Relaxed structures from a DFT study of these cases:
- B on Si's site with added H near the interface of Si3N4 on Si(001)
- B on Si's site near the interface of Si3N4 on Si(001)

They can include metastable forms and reference structures, such as a clean host or a free molecule. Learned potentials proposed many of the starting structures, and made any amorphous part.

A periodic cell (BH19N72Si162), relaxed in r2SCAN:
254
Lattice="11.5491 0 0 0 11.5491 0 0.5542 0.4135 28.1478" pbc="T T T"
N 6.863 3.53 0.03
Si 6.564 8.95 0.043
N 11.404 5.029 0.095
N 6.559 10.638 0.122
H 0.11 5.993 0.275
N 4.041 3.935 0.464
N 4.161 0.227 0.573
Si 9.717 0.457 0.8
Si 9.925 4.559 0.982
Si 9.72 8.467 0.973
Si 2.484 3.46 1.147
Si 5.643 3.799 1.215
Si 2.554 11.52 1.239
Si 2.822 7.724 1.331
Si 5.65 11.416 1.412
Si 5.218 7.834 1.549
Si 9.973 2.368 2.22
Si 2.133 5.663 2.347
Si 9.775 6.39 2.38
Si 5.892 5.807 2.51
Si 9.638 10.204 2.487
Si 5.999 1.917 2.578
Si 2.174 9.637 2.58
Si 2.275 1.805 2.708
Si 5.725 9.679 2.931
Si 8.043 2.16 3.728
Si 0.193 6.055 3.703
Si 0.209 2.146 3.79
Si 7.881 6.048 3.775
Si 0.109 9.882 3.769
Si 3.975 5.77 3.892
Si 7.833 9.846 3.958
Si 4.155 1.928 4.059
Si 3.851 9.732 4.225
Si 0.196 4.106 5.111
Si 7.941 4.076 5.12
Si 0.181 7.925 5.143
Si 0.177 0.222 5.198
Si 7.905 0.268 5.231
Si 7.864 7.883 5.246
Si 4.06 3.925 5.306
Si 3.963 7.697 5.324
Si 4.018 0.12 5.499
Si 9.844 4.055 6.517
Si 9.822 0.177 6.606
Si 2.076 4.028 6.566
Si 6.035 4.029 6.567
Si 2.034 7.843 6.617
Si 5.945 7.833 6.607
Si 9.825 7.857 6.554
Si 2.026 0.199 6.694
Si 6.026 0.183 6.693
Si 9.83 2.15 7.92
Si 9.837 5.945 7.934
Si 5.994 2.146 7.987
Si 2.054 2.151 7.99
Si 2.071 5.928 7.963
Si 5.99 5.927 7.971
Si 2.083 9.763 7.979
Si 5.99 9.751 7.981
Si 9.824 9.764 7.955
Si 4.024 2.154 9.3
Si 7.93 2.151 9.322
Si 7.921 5.942 9.315
Si 11.73 5.926 9.343
Si 4.025 5.951 9.291
Si 7.905 9.732 9.345
Si 4.036 9.768 9.31
Si 11.704 2.148 9.355
Si 0.184 9.74 9.357
Si 4.036 0.181 10.595
Si 7.918 0.18 10.6
Si 11.735 0.172 10.629
Si 4.017 4.067 10.69
Si 7.916 4.067 10.725
Si 4.034 7.84 10.704
Si 7.91 7.808 10.745
Si 11.737 4.057 10.752
Si 11.747 7.81 10.752
Si 5.976 0.218 11.912
Si 2.125 0.201 11.959
Si 5.944 4.097 12.039
Si 9.821 11.667 11.972
Si 2.131 4.074 12.111
Si 9.83 4.059 12.116
Si 2.136 7.822 12.128
Si 5.95 7.804 12.089
Si 9.829 7.783 12.129
Si 6.037 9.848 13.242
Si 9.855 2.038 13.291
Si 5.936 2.133 13.287
Si 2.09 9.851 13.329
Si 2.17 2.092 13.363
Si 9.841 9.766 13.373
Si 2.153 5.927 13.618
Si 5.889 5.91 13.582
Si 9.826 5.912 13.614
Si 7.889 2.012 14.532
Si 4.102 9.962 14.507
Si 11.772 1.986 14.639
Si 7.896 9.729 14.676
Si 4.084 2.217 14.752
Si 11.747 9.81 14.752
Si 7.826 5.838 14.929
Si 11.784 5.922 15.017
Si 4.02 5.926 15.152
Si 7.908 11.709 15.924
Si 4.223 0.251 15.971
Si 4.102 8.248 16.01
Si 7.879 3.732 16.081
Si 11.725 3.773 16.11
Si 7.778 7.861 16.149
Si 11.759 11.723 16.132
Si 11.842 7.995 16.259
Si 3.99 3.754 16.601
H 2.872 0.367 16.728
H 9.606 9.79 17.152
Si 9.728 0.665 17.3
Si 9.803 3.139 17.291
Si 9.739 8.3 17.32
Si 2.318 8.811 17.41
Si 6.103 11.69 17.4
Si 5.919 8.535 17.473
Si 6.182 3.209 17.643
B 1.625 11.739 17.658
Si 1.765 3.172 17.751
N 6.102 10.131 18.196
N 1.977 10.397 18.267
N 1.486 1.489 18.487
N 6.3 1.544 18.458
N 2.791 7.525 18.535
H 6.393 6.678 18.824
N 5.67 7.39 18.754
N 9.809 3.99 18.876
N 6.659 4.332 18.94
N 1.353 4.446 18.94
H 11.604 7.187 18.865
H 6.826 10.082 18.926
N 4.025 5.124 19.415
Si 4.18 6.864 19.402
Si 9.886 11.146 19.439
Si 1.367 7.365 19.512
N 11.092 9.882 19.504
Si 9.793 8.704 19.629
Si 8.232 4.062 19.676
Si 11.335 4.226 19.764
Si 1.205 10.173 19.835
Si 0.715 1.328 20.101
N 8.693 10.056 20.118
Si 6.418 1.686 20.219
Si 5.371 4.31 20.173
Si 2.482 4.893 20.235
N 10.601 0.837 20.317
H 9.986 1.621 20.509
N 1.637 8.745 20.544
N 7.824 2.618 20.623
N 5.103 2.71 20.688
N 0.473 2.898 20.669
N 1.752 6.338 20.77
H 3.987 10.268 20.881
N 1.538 11.528 20.885
N 9.275 7.75 20.997
N 8.395 5.045 21.09
H 6.104 8.657 21.059
N 4.154 7.183 21.183
N 10.96 5.066 21.268
N 5.987 0.562 21.503
Si 2.573 7.726 21.522
H 6.517 5.799 21.596
Si 8.325 9.204 21.611
N 5.779 5.107 21.654
Si 9.598 6.144 21.686
N 3.086 4.383 21.798
N 6.601 9.209 21.758
N 3.978 10.405 21.894
Si 8.291 3.591 22.003
Si 4.882 1.8 22.15
Si 11.243 3.489 22.053
Si 4.284 5.71 22.205
Si 5.691 10.575 22.297
Si 2.645 11.479 22.256
N 3.17 1.582 22.362
N 9.777 2.787 22.394
H 11.589 8.773 22.494
Si 2.503 3.115 22.828
H 11.029 11.563 22.805
N 11.304 7.972 23.046
N 2.406 8.079 23.111
N 0.82 3.045 23.221
N 8.959 9.534 23.235
N 9.295 6.409 23.423
N 7.981 3.807 23.717
N 5.441 2.034 23.81
Si 9.816 8.08 23.832
N 2.106 10.84 23.831
N 10.894 11.516 23.815
N 8.222 0.942 23.857
Si 9.1 2.415 23.912
N 4.22 5.948 23.912
Si 1.101 7.43 23.931
N 6.048 10.825 24.005
N 1.357 5.787 24.086
H 4.442 7.921 24.238
Si 9.229 11.078 24.178
Si 2.67 9.243 24.321
Si 6.587 0.883 24.442
N 3.084 3.532 24.367
H 0.596 5.271 24.519
Si 8.39 5.324 24.483
Si 2.826 5.204 24.743
N 4.304 8.819 24.693
Si 11.984 2.743 24.843
Si 0.798 11.537 24.784
N 7.044 6.302 24.887
Si 5.495 5.641 25.016
N 10.276 2.509 25.078
Si 4.466 2.796 25.063
N 1.405 8.428 25.328
Si 5.557 9.769 25.288
N 1.292 1.485 25.539
N 10.099 8.394 25.556
N 5.239 4.138 25.788
N 11.947 4.084 25.904
N 8.811 10.835 25.856
N 9.115 4.885 26.015
N 6.58 1.01 26.188
N 11.888 10.71 26.155
N 3.926 1.731 26.311
Si 10.307 3.723 26.254
N 6.985 8.839 26.285
Si 11.666 9.031 26.267
Si 6.769 7.075 26.446
Si 8.822 9.223 26.356
N 2.814 5.336 26.485
N 4.75 10.579 26.524
N 5.193 6.518 26.569
Si 2.309 1.716 26.942
Si 5.039 0.635 26.999
H 4.04 10.038 27
Si 8.005 11.938 27.03
Si 4.443 5.061 27.069
Si 1.418 4.575 27.16
H 10.263 3.258 27.638
Si 8.585 5.084 27.684
N 7.79 6.583 27.692
Si 12.003 11.072 27.832
N 9.039 1.326 27.901
N 2.06 3.181 27.94
H 2.994 8.322 28.048
N 11.609 9.241 28.035
N 2.042 11.882 27.998
H 7.757 2.976 28.122
H 8.384 7.313 28.076
N 8.846 9.001 28.067

A periodic cell (BH19N72Si162, charge +1, net moment 1 μB), relaxed in r2SCAN:
254
Lattice="11.5491 0 0 0 11.5491 0 0.5542 0.4135 28.1478" pbc="T T T"
N 6.86 3.525 0.027
Si 6.566 8.943 0.047
N 11.402 5.025 0.09
N 6.562 10.632 0.129
H 0.102 5.991 0.264
N 4.036 3.938 0.465
N 4.16 0.219 0.578
Si 9.72 0.448 0.803
Si 9.922 4.552 0.973
Si 9.721 8.46 0.968
Si 2.478 3.461 1.145
Si 5.64 3.797 1.213
Si 2.55 11.519 1.242
Si 2.812 7.725 1.333
Si 5.649 11.41 1.417
Si 5.209 7.83 1.548
Si 9.968 2.366 2.22
Si 2.123 5.664 2.351
Si 9.766 6.383 2.376
Si 5.883 5.806 2.512
Si 9.631 10.196 2.487
Si 5.992 1.917 2.58
Si 2.163 9.636 2.585
Si 2.267 1.808 2.71
Si 5.716 9.673 2.934
Si 8.036 2.163 3.727
Si 0.18 6.053 3.705
Si 0.2 2.149 3.793
Si 7.871 6.05 3.774
Si 0.096 9.882 3.773
Si 3.966 5.771 3.893
Si 7.823 9.847 3.957
Si 4.147 1.932 4.061
Si 3.841 9.734 4.227
Si 0.178 4.111 5.12
Si 7.927 4.08 5.122
Si 0.161 7.924 5.15
Si 0.161 0.225 5.199
Si 7.892 0.271 5.228
Si 7.85 7.885 5.247
Si 4.046 3.929 5.312
Si 3.95 7.697 5.328
Si 4.004 0.122 5.5
Si 9.822 4.063 6.526
Si 9.804 0.183 6.605
Si 2.06 4.035 6.571
Si 6.022 4.035 6.571
Si 2.017 7.848 6.618
Si 5.932 7.838 6.61
Si 9.803 7.86 6.562
Si 2.01 0.204 6.691
Si 6.013 0.188 6.689
Si 9.805 2.154 7.923
Si 5.975 2.148 7.987
Si 2.034 2.155 7.989
Si 2.049 5.936 7.97
Si 5.97 5.933 7.977
Si 9.802 5.953 7.951
Si 2.063 9.771 7.978
Si 5.971 9.758 7.981
Si 9.801 9.774 7.956
Si 4.005 2.158 9.296
Si 7.906 2.155 9.327
Si 11.681 2.154 9.35
Si 11.702 5.939 9.347
Si 4.007 5.962 9.294
Si 7.886 5.953 9.344
Si 7.883 9.743 9.35
Si 4.016 9.778 9.306
Si 11.711 9.752 9.353
Si 4.01 0.188 10.594
Si 7.888 0.187 10.611
Si 11.713 0.182 10.627
Si 3.993 4.071 10.682
Si 7.877 4.058 10.743
Si 11.709 4.062 10.744
Si 4.011 7.854 10.702
Si 7.871 7.836 10.767
Si 11.718 7.831 10.75
Si 5.942 0.225 11.922
Si 2.1 0.209 11.957
Si 9.799 11.677 11.973
Si 2.104 4.084 12.092
Si 5.898 4.08 12.06
Si 9.806 4.065 12.114
Si 2.111 7.841 12.115
Si 5.906 7.848 12.117
Si 9.804 7.808 12.136
Si 9.817 2.046 13.293
Si 2.139 2.111 13.348
Si 5.857 2.111 13.327
Si 2.063 9.859 13.326
Si 5.955 9.893 13.299
Si 9.802 9.793 13.389
Si 2.125 5.941 13.584
Si 5.872 5.919 13.56
Si 9.817 5.927 13.6
Si 7.84 2.019 14.524
Si 11.752 1.989 14.626
Si 4.013 10.061 14.593
Si 7.85 9.761 14.691
Si 3.997 2.151 14.817
Si 11.732 9.82 14.751
Si 7.815 5.867 14.902
Si 11.775 5.934 15.002
Si 4 5.953 15.091
Si 7.86 11.744 15.944
Si 4.096 8.235 15.96
Si 7.912 3.758 16.05
Si 11.741 3.783 16.087
Si 7.777 7.872 16.14
Si 11.8 11.737 16.124
Si 3.788 0.268 16.207
Si 11.844 8.003 16.248
Si 3.946 3.835 16.522
H 9.603 9.798 17.136
Si 9.734 0.672 17.286
Si 9.825 3.147 17.274
Si 9.743 8.309 17.306
Si 5.931 11.628 17.279
Si 5.897 8.499 17.437
Si 2.356 8.775 17.391
Si 6.135 3.422 17.547
B 1.979 11.763 17.553
Si 1.813 3.213 17.722
N 6.046 10.111 18.134
N 2.063 10.377 18.217
N 1.638 1.514 18.424
N 5.99 1.526 18.488
N 2.797 7.488 18.519
H 4.981 1.596 18.682
N 5.667 7.38 18.739
H 6.795 10.103 18.838
N 9.833 4.006 18.851
N 6.664 4.356 18.938
N 1.373 4.471 18.918
H 6.424 6.718 18.871
H 11.607 7.18 18.859
N 4.04 5.11 19.422
Si 4.185 6.852 19.398
N 11.134 9.881 19.443
Si 9.93 11.144 19.403
Si 1.375 7.355 19.498
Si 8.26 4.077 19.638
Si 9.824 8.705 19.612
Si 11.362 4.234 19.743
Si 1.249 10.175 19.777
Si 0.799 1.337 20.025
N 8.745 10.069 20.118
N 10.682 0.853 20.222
Si 5.388 4.329 20.199
Si 2.489 4.892 20.239
Si 6.452 1.691 20.302
H 10.07 1.64 20.402
N 7.874 2.601 20.55
N 1.658 8.749 20.511
N 0.52 2.898 20.631
N 5.146 2.724 20.727
N 1.756 6.338 20.768
N 1.602 11.533 20.82
H 4.014 10.239 20.883
N 9.298 7.747 20.977
H 6.129 8.678 21.03
N 8.415 5.031 21.064
N 4.159 7.183 21.174
N 10.973 5.046 21.256
N 6.011 0.568 21.541
Si 2.577 7.732 21.509
H 6.526 5.83 21.616
Si 8.355 9.207 21.6
N 5.796 5.131 21.668
Si 9.618 6.14 21.675
N 6.628 9.218 21.736
N 3.103 4.383 21.797
N 4.005 10.406 21.89
Si 11.267 3.458 22.023
Si 8.337 3.574 21.969
Si 4.892 1.802 22.189
Si 4.289 5.721 22.211
Si 2.662 11.475 22.237
Si 5.71 10.561 22.316
N 3.184 1.581 22.355
N 9.801 2.741 22.357
H 11.589 8.774 22.498
Si 2.515 3.115 22.827
H 11.035 11.552 22.8
N 11.307 7.959 23.033
N 2.408 8.083 23.096
N 0.834 3.033 23.204
N 8.971 9.528 23.228
N 9.296 6.401 23.406
N 8.009 3.794 23.674
N 5.451 2.031 23.832
Si 9.822 8.071 23.828
N 2.109 10.84 23.808
N 10.9 11.51 23.81
N 8.229 0.932 23.854
Si 9.118 2.397 23.888
N 4.22 5.95 23.914
Si 1.107 7.426 23.92
N 6.061 10.816 24.016
N 1.364 5.783 24.075
H 4.439 7.913 24.246
Si 9.237 11.069 24.179
Si 2.673 9.244 24.309
N 3.09 3.529 24.367
Si 6.599 0.874 24.458
H 0.599 5.271 24.506
Si 8.392 5.312 24.465
Si 2.827 5.203 24.744
N 4.306 8.82 24.685
Si 11.997 2.741 24.831
Si 0.806 11.536 24.776
N 7.047 6.291 24.877
Si 5.497 5.638 25.017
N 10.289 2.507 25.053
Si 4.468 2.795 25.079
N 1.408 8.428 25.313
Si 5.561 9.758 25.297
N 1.301 1.483 25.531
N 10.103 8.388 25.55
N 5.24 4.139 25.793
N 11.951 4.082 25.893
N 8.816 10.829 25.855
N 9.109 4.867 25.998
N 11.899 10.707 26.148
N 6.585 1.003 26.197
Si 10.31 3.714 26.238
N 3.929 1.727 26.319
N 6.987 8.832 26.281
Si 11.671 9.028 26.26
Si 6.776 7.069 26.439
Si 8.825 9.216 26.354
N 2.814 5.338 26.483
N 4.752 10.573 26.528
N 5.197 6.52 26.564
Si 2.309 1.713 26.943
Si 5.041 0.628 27.006
H 4.036 10.036 26.999
Si 8.011 11.929 27.037
Si 4.442 5.066 27.071
Si 1.417 4.573 27.156
H 10.259 3.243 27.62
Si 8.585 5.072 27.672
N 7.798 6.574 27.681
Si 12.005 11.067 27.828
N 9.047 1.319 27.901
N 2.058 3.18 27.936
H 2.983 8.321 28.05
N 11.609 9.237 28.027
N 2.042 11.88 27.998
H 7.748 2.97 28.12
H 8.389 7.302 28.073
N 8.847 8.993 28.063

A periodic cell (BH19N72Si162, charge +1, net moment 1 μB), relaxed in r2SCAN:
254
Lattice="11.5491 0 0 0 11.5491 0 0.5542 0.4135 28.1478" pbc="T T T"
N 6.855 3.536 0.029
Si 6.563 8.956 0.044
N 11.397 5.039 0.092
N 6.555 10.644 0.129
H 0.086 6.008 0.264
N 4.031 3.951 0.462
N 4.151 0.234 0.575
Si 9.712 0.458 0.809
Si 9.919 4.555 0.974
Si 9.719 8.472 0.965
Si 2.473 3.472 1.144
Si 5.633 3.803 1.213
Si 2.542 11.528 1.238
Si 2.806 7.722 1.331
Si 5.637 11.415 1.417
Si 5.205 7.831 1.542
Si 9.96 2.367 2.227
Si 2.114 5.662 2.353
Si 9.759 6.384 2.378
Si 5.874 5.806 2.514
Si 9.624 10.195 2.493
Si 5.982 1.917 2.58
Si 2.154 9.634 2.579
Si 2.258 1.811 2.707
Si 5.702 9.669 2.933
Si 8.025 2.149 3.732
Si 0.169 6.038 3.71
Si 0.191 2.134 3.799
Si 7.863 6.036 3.777
Si 0.088 9.862 3.78
Si 3.955 5.756 3.897
Si 7.811 9.828 3.958
Si 4.136 1.915 4.062
Si 3.826 9.711 4.231
Si 0.165 4.092 5.126
Si 7.914 4.063 5.126
Si 0.149 0.204 5.204
Si 7.877 0.25 5.231
Si 0.148 7.9 5.161
Si 4.034 3.909 5.312
Si 3.928 7.673 5.34
Si 7.834 7.865 5.254
Si 3.989 0.101 5.5
Si 9.807 4.036 6.532
Si 9.789 0.153 6.61
Si 2.049 4 6.575
Si 6.007 4.005 6.575
Si 1.997 7.803 6.642
Si 5.915 7.803 6.619
Si 9.786 7.829 6.572
Si 1.996 0.17 6.698
Si 5.997 0.156 6.693
Si 9.787 2.123 7.928
Si 2.02 2.12 7.996
Si 5.958 2.115 7.991
Si 2.027 5.88 7.996
Si 5.95 5.894 7.988
Si 9.781 5.918 7.966
Si 2.042 9.734 7.988
Si 5.95 9.724 7.986
Si 9.782 9.741 7.964
Si 3.988 2.113 9.305
Si 7.887 2.113 9.333
Si 3.99 5.904 9.315
Si 3.996 9.732 9.315
Si 11.664 2.112 9.355
Si 7.863 5.901 9.362
Si 11.672 5.867 9.375
Si 7.861 9.7 9.356
Si 11.689 9.707 9.365
Si 3.99 11.69 10.602
Si 7.864 11.694 10.616
Si 11.69 11.693 10.633
Si 3.972 4.011 10.71
Si 3.991 7.804 10.711
Si 7.845 4.002 10.768
Si 11.653 3.984 10.793
Si 7.849 7.79 10.774
Si 11.713 7.771 10.753
Si 5.921 0.175 11.931
Si 2.076 0.175 11.96
Si 9.774 11.621 11.977
Si 2.071 4.043 12.107
Si 5.877 4.002 12.101
Si 9.797 7.711 12.119
Si 2.1 7.798 12.135
Si 5.882 7.788 12.127
Si 9.737 3.937 12.188
Si 9.835 9.708 13.336
Si 2.062 9.833 13.333
Si 5.943 9.839 13.302
Si 9.68 1.895 13.42
Si 5.807 2.026 13.381
Si 2.081 2.071 13.355
Si 9.796 5.842 13.606
Si 2.116 5.897 13.609
Si 5.847 5.861 13.575
Si 11.694 1.949 14.637
Si 7.894 9.573 14.607
Si 4.008 10.076 14.608
Si 7.679 1.76 14.733
Si 11.723 9.772 14.746
Si 3.927 2.162 14.834
Si 7.798 5.706 14.893
Si 11.754 5.879 15.009
Si 3.995 5.905 15.128
Si 4.076 8.235 15.942
Si 7.847 3.632 16.089
Si 11.716 3.738 16.105
Si 7.85 7.718 16.091
Si 7.847 11.317 16.119
Si 11.72 11.693 16.113
Si 3.668 0.302 16.219
Si 11.846 7.96 16.243
Si 3.976 3.798 16.583
H 9.567 9.725 17.124
Si 5.995 8.571 17.241
Si 9.695 0.619 17.313
Si 9.794 3.11 17.289
Si 9.757 8.244 17.324
Si 2.337 8.796 17.378
N 6.595 10.469 17.439
Si 6.152 3.251 17.648
B 1.907 11.775 17.551
Si 1.813 3.214 17.725
Si 5.338 11.731 17.903
N 2.001 10.392 18.198
H 7.208 10.397 18.273
N 1.57 1.507 18.408
N 6.199 1.599 18.466
N 2.803 7.538 18.511
N 9.834 4.001 18.847
N 5.648 7.787 18.768
N 6.681 4.367 18.926
N 1.399 4.487 18.92
H 11.629 7.213 18.864
H 4.719 11.107 19.102
H 6.486 7.492 19.265
N 4.095 5.235 19.396
Si 4.225 6.989 19.389
Si 9.918 11.142 19.431
Si 1.393 7.395 19.506
N 11.12 9.882 19.476
Si 8.257 4.094 19.646
Si 9.814 8.706 19.624
Si 11.372 4.252 19.734
Si 1.236 10.2 19.789
Si 0.765 1.35 20.031
N 8.714 10.064 20.092
Si 6.426 1.755 20.239
Si 5.419 4.394 20.176
Si 2.537 4.96 20.207
N 10.65 0.858 20.251
H 10.034 1.641 20.445
N 1.68 8.789 20.513
N 7.864 2.638 20.581
N 0.504 2.911 20.621
N 5.138 2.797 20.72
N 1.786 6.382 20.768
N 1.59 11.562 20.82
H 4.009 10.298 20.889
N 9.277 7.764 20.985
N 8.426 5.061 21.066
H 6.086 8.742 21.057
N 10.988 5.079 21.241
N 4.195 7.256 21.171
N 6 0.622 21.509
Si 2.604 7.78 21.51
H 6.559 5.877 21.629
Si 8.337 9.231 21.604
N 5.818 5.189 21.658
Si 9.624 6.158 21.678
N 6.614 9.268 21.749
N 3.126 4.432 21.77
N 3.999 10.446 21.899
Si 11.268 3.491 22.015
Si 8.329 3.604 21.974
Si 4.899 1.857 22.163
Si 4.31 5.765 22.202
Si 2.663 11.521 22.239
N 3.185 1.626 22.337
Si 5.707 10.63 22.307
N 9.804 2.784 22.362
H 11.591 8.819 22.506
Si 2.525 3.163 22.802
H 11.03 11.573 22.799
N 11.309 7.993 23.023
N 2.415 8.118 23.095
N 0.843 3.075 23.19
N 8.969 9.555 23.222
N 9.31 6.423 23.412
N 8.009 3.823 23.682
N 5.449 2.066 23.822
Si 9.825 8.098 23.824
N 2.106 10.878 23.807
N 10.895 11.533 23.809
N 8.23 0.966 23.857
Si 9.122 2.43 23.889
N 4.229 5.985 23.907
Si 1.111 7.46 23.912
N 6.06 10.86 24.012
N 1.37 5.818 24.068
H 4.441 7.949 24.239
Si 9.231 11.099 24.18
N 3.094 3.567 24.35
Si 2.676 9.282 24.307
Si 6.598 0.916 24.456
H 0.606 5.305 24.5
Si 8.399 5.335 24.471
Si 2.833 5.237 24.737
N 4.307 8.853 24.682
Si 12.007 2.777 24.818
Si 0.801 11.567 24.776
N 7.054 6.316 24.878
N 10.3 2.535 25.048
Si 5.502 5.664 25.014
Si 4.465 2.824 25.067
N 1.407 8.463 25.306
Si 5.563 9.794 25.288
N 1.3 1.514 25.524
N 10.102 8.416 25.544
N 5.239 4.165 25.787
N 11.957 4.117 25.883
N 8.81 10.852 25.854
N 9.112 4.884 26.005
N 11.891 10.736 26.147
N 6.582 1.034 26.199
Si 10.32 3.737 26.237
N 3.926 1.758 26.313
N 6.988 8.855 26.279
Si 11.668 9.057 26.254
Si 6.779 7.09 26.44
Si 8.823 9.239 26.351
N 2.816 5.362 26.479
N 4.751 10.603 26.52
N 5.199 6.542 26.564
Si 2.305 1.736 26.938
Si 8.003 0.401 27.039
Si 5.036 0.658 27.001
H 4.042 10.059 26.995
Si 4.444 5.086 27.068
Si 1.418 4.598 27.152
H 10.286 3.256 27.617
Si 8.58 5.084 27.675
N 7.797 6.59 27.685
Si 11.999 11.087 27.828
N 9.04 1.335 27.907
N 2.053 3.201 27.933
H 2.974 8.31 28.048
N 11.606 9.256 28.023
N 2.036 11.9 27.993
H 7.749 2.981 28.123
H 8.393 7.314 28.073
N 8.847 9.01 28.061
